Computed values

antifluorite lithium selenide (Fm-3m) by HSE06 hybrid DFT → calculated smallest valence-to-conduction band gap at the same k-point 4.427 eV